DFT results

Task: estimate the transition-state theory on r2SCAN+rVV10 result for tetrakis(dimethylamido)hafnium adsorbed on a full inhibitor layer of trichloro(propyl)silane (bound by Si(nPr)Cl3 → SiC3H7Cl* + 2 Cl*; 1.3 per nm²) on clean Ru(0001) (1.57 nm² cell, gas at 10 Pa) (remark: not checked against measurements; the inhibitors move aside, over an unknown barrier; with estimated vibrations).
Answer: log10 of the fractional coverage of physisorbed or chemisorbed intact molecules in equilibrium with the gas at 250 °C, not counting reactions -1.1

Task: estimate the r²SCAN result for polar orthorhombic (Pca21) ZrO2 with Y on 3.12% of the cation sites and Nb on 3.12% of the cation sites (stress-free, one quasi-random Zr30YNbO64 cell, lowest unconstrained path found for polarization reversal in 32 formula units) (remark: not checked against measurements).
Answer: energy barrier to polarisation reversal, ΔE_b 31.8 meV per formula unit

Q: What does r²SCAN give for the 54 In atoms in amorphous indium gallium oxide with an atomic In:Ga ratio of 3:1 (defect-free, quenched sample 1) (remark: not checked against measurements; a learned potential made the glass)?
A: The σ of the initial-state In 1s CLS over atoms is 0.31 eV, the lowest initial-state In 1s core-level shift (CLS) with respect to the mean binding energy is -0.62 eV and the largest positive deviation of the initial-state In 1s core-electron binding energy (CEBE) from its mean over the atoms is 0.77 eV.

Task: estimate the r2SCAN+rVV10 result for the reaction C2H4(g) → C2H4* (addition to dangling bonds; one C atom bonds to each site) at two neighbouring atoms of a step's edge (bare Si and bare Si) on otherwise H-passivated 4H-SiC(0001̄) surface with bilayer-high steps (2.62 nm² cell) (remark: not checked against measurements; a structure isn't fully relaxed; its electronic state is in doubt).
Answer: product energy referenced to the separated reactants -3.51 eV

Task: estimate the HSE06 on r2SCAN geometries result for an O atom (bonded to 2 In and 1 Zn; 2.97 Å from the defect) at an O vacancy (charge 0; the missing O was bonded to 1 Ga and 3 Zn; nearest metals Zn at 1.7 Å, Zn at 1.8 Å, Ga at 1.8 Å, Zn at 2.6 Å and In at 3.4 Å) in amorphous InGaZnO₄ (remark: such values missed their lab check; a learned potential made the glass).
Answer: electric quadrupole coupling constant C_Q of the O-17 nucleus 5.81 MHz

Q: What does r²SCAN give for H interstitial in amorphous In-Ga-Zn-O (In:Ga:Zn = 4:1:1) (charge +1, as a hydroxyl whose O is bonded to In at 2.16 Å, In at 2.23 Å, In at 2.51 Å, with the next O 1.83 Å from H) (remark: a learned potential made the glass; this method's wavenumbers just missed their lab check)?
A: The harmonic wavenumber of the O–H stretching mode is 3287 cm^-1, the r(O–H) is 0.988 angstrom and the H Bader charge is 0.62 e.

Q: What does r²SCAN give for an O atom (bonded to 3 In and 1 Ga; 2.40 Å from the defect) at interstitial H (charge -1; as H on metal; nearest metals Ga at 1.8 Å, In at 2.0 Å, Zn at 2.4 Å, In at 2.5 Å and Ga at 2.8 Å) in amorphous indium gallium zinc oxide with an atomic ratio of In:Ga:Zn = 3:2:1 (remark: such values missed their lab check; a learned potential made the glass; usually not the lowest form at this charge; includes a lasting rearrangement of the glass)?
A: The electric quadrupole coupling constant C_Q of the O-17 nucleus is 2.14 MHz and the asymmetry η_Q of the quadrupole coupling tensor is 0.54.

Q: What does transition-state theory with Eckart tunneling on ωB97M-V//ωB97X-D3(BJ) give for the gas-phase reaction SiH₂Cl₂ + N₂H₄ → SiHCl₂NHNH₂ + H₂ (remark: this method missed its lab check on rates)?
A: The log₁₀ of the rate coefficient in cm³ molecule⁻¹ s⁻¹ at 100 °C in the high-pressure limit is -31.7, the log₁₀ of the rate coefficient in cm³ molecule⁻¹ s⁻¹ at 200 °C in the high-pressure limit is -28.2, the log₁₀ of the rate coefficient in cm³ molecule⁻¹ s⁻¹ at 300 °C in the high-pressure limit is -25.7 and the log₁₀ of the rate coefficient in cm³ molecule⁻¹ s⁻¹ at 400 °C in the high-pressure limit is -24.0.

Q: What does rev-vdW-DF2//r2SCAN+rVV10 give for a full inhibitor layer of (tert-butyl)(dimethylamino)dimethylsilane (bound by SiMe2(tBu)(NMe2) + H* → SiC6H15* + C2H7N) on a-SiO₂ with an OH site density of 4.1 sites/nm² (1.45 nm² cell, 2.1 molecules per nm²) (remark: r2SCAN+rVV10 missed its lab check on layers' densities and losses; one patch of a glass that a learned potential made; the slab has a lower form)?
A: The average energy change of the reaction per molecule is -0.89 eV and the reaction energy of putting back the most weakly held molecule is -0.61 eV.

Q: What does r²SCAN give for near-interface regular Al–O bond, a-HfO₂ on a-Al₂O₃ (0.3 Å into the amorphous Al2O3 from interface 2, total charge 0, reaction: Al-O + H2O → Al-OH + H-O) (remark: one path at one site in one model; not checked against measurements)?
A: The initial-state energy, E_IS, with the lone neutral site and H₂O in the gas phase as the energy zero is 0.01 eV, the transition-state energy, E_TS, with the bare neutral site and H₂O in the gas phase as the energy zero is 0.90 eV and the final-state energy, E_FS, with the bare neutral site and H₂O in the gas phase as the energy zero is 0.83 eV.

Q: What does r2SCAN+rVV10 give for a free-standing (112) film of 6 cation layers cut from anatase (I41/amd) TiO2 (with 1 × (O replaced by NH) on each face per 29 Å² cell) (remark: not checked against measurements)?
A: The ⟨d_M–NH⟩ for surface μ_2-NH is 1.92 angstrom, the average net charge from Bader analysis of surface NH attached to 2 metal centers is -0.97 e, the mean surface M–(μ_2-O) bond distance is 1.85 angstrom, the average net atomic charge (Bader) of surface oxygen with 2 cation neighbors is -1.09 e, the mean surface M–(μ_3-O) bond distance is 1.94 angstrom and the average net atomic charge (Bader) of surface oxygen with 3 cation neighbors is -1.15 e.

Q: What does CCSD(T)//PBE0-D3(BJ) give for the gas-phase reaction BMe3 + NH3 → BMe2(NH2) + CH4 (remark: not checked against measurements)?
A: The reaction enthalpy at 298 K is -128.4 kJ/mol.

Task: estimate the ωB97M-V//r2SCAN+rVV10 result for the reaction N-H* + IiPr → N* and (IiPr·H)* (IiPr = 1,3-diisopropylimidazol-2-ylidene) on amorphous Si3N4 with 4.3 NH2 and 4.3 NH per nm² (2.33 nm² cell) (remark: r2SCAN+rVV10 missed its lab check on barriers; its edge-sharing tetrahedra may be unusually reactive; one patch of a glass that a learned potential made; the slab has a lower form).
Answer: ΔE‡ (from the adsorbed state) 0.59 eV and TS energy relative to separated reactants -0.57 eV

Task: estimate the PBE0-D3(BJ)//ωB97X-D3(BJ) result for the gas-phase ion-pair formation e⁻ + BCl2(NCO) → BCl2⁺ + NCO⁻ + e⁻ (remark: not checked against measurements).
Answer: thermochemical reaction threshold ΔE(0 K) 9.65 eV

Q: What does HSE06-D3(BJ)//r2SCAN+rVV10 give for the reaction OH* + CF3COOH → O2CCF3* + H2O (surface group's replacement) on hydroxylated monoclinic-phase ZrO₂ (1̄11), bridging OH site density 4.5 per nm² (1.33 nm² cell) (remark: not checked against measurements)?
A: The ΔE_rxn from the separated reactants to the separated products, at the most favourable site found is -1.39 eV.

Task: estimate the ωB97M-V//ωB97X-D3(BJ) result for the gas-phase dissociation Mo(NtBu)Me⁺ → MoMe⁺ + NtBu (remark: not checked against measurements).
Answer: energy of dissociation at 0 K 4.89 eV

Q: What does CCSD(T)//ωB97X-D3(BJ) give for the gas-phase dissociative electron attachment e⁻ + RuMeF3 → RuF3⁻ + CH3 (remark: not checked against measurements; a ground state's spin is unsure)?
A: The thermochemical reaction threshold ΔE(0 K) is -1.02 eV.

Q: What does scalar-relativistic r2SCAN give for the Sr–Hg pair (neutral atoms, isolated) (lowest electronic state found, spin-unrestricted)?
A: The 2M_S at R = 0.8 Å is 2, the 2M_S at R = 0.9 Å is 2, the 2M_S at R = 1 Å is 2, the 2M_S at R = 1.1 Å is 2, the 2M_S at R = 1.2 Å is 2 and the 2M_S at R = 1.3 Å is 2.

Q: What does r2SCAN+rVV10 give for an O atom (in C2H7HfNO; bonded to H and Hf) of the adsorbed product of the step (O)2Hf(NMe2)2* + H2O → (O)2Hf(NMe2)(OH)* + HNMe2 (earlier: Hf(NMe2)4 binds at O-H and loses NMe2 as HNMe2, then the grafted group loses NMe2 as HNMe2 to another O-H) on hydroxylated (1̄11) surface of monoclinic HfO₂ with 2.3 terminal and 2.3 bridging OH groups per nm² (coverage 0.76 per nm²) (remark: the product may have lower forms)?
A: The O–H bond length is 0.95 angstrom, the O–Hf bond length is 1.94 angstrom and the vertical position with respect to the top non-H surface atom prior to adsorption is 2.4 angstrom.

Task: estimate the r²SCAN result for a Zn atom (neighbours O at 1.91, 1.93, 1.93 and 2.04 Å; nearest metal Zn at 2.90 Å; 3.13 Å from the defect) at interstitial H (charge 0; as H on metal; nearest metals Zn at 1.8 Å, Ga at 1.9 Å, Ga at 2.8 Å, Ga at 2.8 Å and Zn at 3.1 Å) in amorphous indium gallium zinc oxide with an atomic ratio of In:Ga:Zn = 1:3:2 (remark: a learned potential made the glass; the isotropic part lacks core polarization; this form is never the stable one in HSE06).
Answer: a_iso(⁶⁷Zn) -12.5 MHz, ⁶⁷Zn hyperfine coupling A_xx (smallest-magnitude principal value) -9.8 MHz, principal value of A(⁶⁷Zn) with the second-largest magnitude -11.4 MHz and ⁶⁷Zn hyperfine principal value (largest in magnitude) -16.3 MHz

Q: What does transition-state theory on HSE06-D3(BJ) on r2SCAN+rVV10 geometries give for one Ne atom on free-standing graphene with a ten-atom hole (two fused rings) whose 8 rim atoms each carry one H (remark: not checked against measurements; rough, by a factor of ten or more; no tunnelling)?
A: The log₁₀ of the per-pore translocation rate in s⁻¹ from gas at 25 °C and 1 bar is 4.8 and the log₁₀ of the per-pore translocation rate in s⁻¹ from gas at 400 °C and 1 bar is 6.3.

Q: What does ωB97M-V//PBE0-D3(BJ) give for the gas-phase reaction Ag(iPr-fmd) → Ag + iPr-fmd (iPr-fmd: N,N'-diisopropylformamidinato) (remark: not checked against measurements)?
A: The enthalpy of bond dissociation at 298 K is 213.2 kJ/mol, the Gibbs free energy of reaction at 298 K and 1 bar is 171 kJ/mol, the Gibbs free energy of reaction at 500 K and 1 bar is 141 kJ/mol and the Gibbs free energy of reaction at 700 K and 1 bar is 111 kJ/mol.

Task: estimate the rev-vdW-DF2 result for the band of the Al-N stretch of NH2 bonded to Al and Hf (mixed with the motion of the slab's own bonds; one mode per cell) at the reacting site after the step N-H* + Hf(NMe2)4 → N-Hf(NMe2)3* + HNMe2 on (101̄0) face of AlN whose topmost Al atoms each carry one NH₂ and whose topmost N atoms each carry one H (0.9 nm² cell) (remark: the product may have lower forms).
Answer: harmonic vibrational frequency 666 cm^-1

Q: What does r2SCAN+rVV10//rev-vdW-DF2 give for Ni(CH₂CHCH₂) adsorbed on the (111) face of NiSi terminated by both nickel and silicon and already bearing 13.0 silicon adatoms per square nanometer (1.16 nm² cell) (remark: the same calculation in rev-vdW-DF2 missed its lab check on clean surfaces)?
A: The E_form (ref. Ni(s), CH₄(g), H₂(g)) is 2.22 eV and the change in adsorption energy relative to the clean surface (positive = weaker binding) is 0.78 eV.

Task: estimate the scalar-relativistic r2SCAN result for the Sc–Fe pair (neutral atoms, isolated) (lowest electronic state found, spin-unrestricted).
Answer: ⟨S²⟩ at 1.1 Å 0.75, ⟨S²⟩ at 1.2 Å 0.75, ⟨S²⟩ at 1.3 Å 0.75, ⟨S²⟩ at 1.4 Å 0.75, ⟨S²⟩ at 1.5 Å 0.76 and ⟨S²⟩ at 1.6 Å 1.01

Task: estimate the ωB97M-V//ωB97X-D3(BJ) result for dissociative electron ionisation of an isolated NbOCl₃ molecule giving neutral NbCl₃, O⁺ and 2 outgoing electrons (remark: not checked against measurements).
Answer: thermochemical reaction threshold ΔE(0 K) 21.08 eV

Task: estimate the r2SCAN + Boltzmann transport with a constant mean free path result for rock-salt TaC (Fm-3m) (r2SCAN structure) (remark: not checked against measurements).
Answer: transverse orbital magnetoresistance ratio averaged over three axes for field times mean free path of 100 T nm 0.24 %, transverse orbital magnetoresistance ratio averaged over three axes for field times mean free path of 1000 T nm 10 %, longitudinal orbital magnetoresistance Δρ/ρ at Bℓ = 100 T nm, averaged over three axes 0.097 % and longitudinal orbital magnetoresistance Δρ/ρ at Bℓ = 1000 T nm, averaged over three axes 2.9 %

Q: What does scalar-relativistic ωB97M-V give for the F–K pair (neutral atoms, isolated) (lowest electronic state found, head-on collision, by centre-of-mass energy) (remark: not checked against measurements)?
A: The closest-approach distance at 1 eV is 1.477 angstrom, the closest-approach distance at 3 eV is 1.412 angstrom, the closest-approach distance at 10 eV is 1.249 angstrom, the closest-approach distance at 30 eV is 1.011 angstrom, the closest-approach distance at 100 eV is 0.767 angstrom and the closest-approach distance at 300 eV is 0.575 angstrom.

Task: estimate the scalar-relativistic r2SCAN result for an isolated pair of neutral Ne and Fe atoms (lowest electronic state found, the interaction energy over the bare nuclei's repulsion) (remark: not checked against measurements).
Answer: screening function φ(2.8 Å) 3.26e-05

Q: What does ωB97M-V/SMD//B3LYP-D4 with 12 explicit outer waters give for ligand substitution in water (C₆H₄O₂²⁻ + [Fe(H₂O)₆]³⁺ ⇌ [Fe(C₆H₄O₂)(H₂O)₄]⁺ + 2 H₂O) (ligand, in any protonation state: catecholate) (remark: this method missed its lab check; the method's mean absolute error on like measurements is 1.8 log units; a ligand is largely a radical, so the oxidation state is only formal)?
A: The lg K for complex formation at 25 °C is 22.7 and the Δ_rG° at 25 °C is -129.5 kJ/mol.

Q: What does r2SCAN-D4//ωB97X-D3(BJ) give for gaseous Zr(NEt2)4 (name: tetrakis(diethylamido)zirconium) (remark: not checked against measurements)?
A: The vertical ionization energy is 6.38 eV and the adiabatic ionization energy is 6.30 eV.

Task: estimate the transition-state theory on optB88-vdW//r2SCAN+rVV10 (no better than guessing on published processes) result for the initial uptake of tricarbonyl(trimethylenemethane)ruthenium after the inhibitor aniline (100 Pa; a full layer wherever it stays) on bare Ru(0001) versus α-cristobalite SiO2(101) with 4.9 Cl per nm² (precursor at 10 Pa) (remark: r2SCAN+rVV10 missed its lab check on sticking probabilities; first steps on ideal surfaces, not a film's selectivity; this approach missed its lab check on selectivity; uptake on Ru(0001) may be too high).
Answer: log10 of the uptake rate on Ru(0001) over that on chlorinated cristobalite (150 °C) 17.6, log10 of the uptake rate on Ru(0001) over that on chlorinated cristobalite (250 °C) 14.8 and log10 of the uptake rate on Ru(0001) over that on chlorinated cristobalite (350 °C) 12.9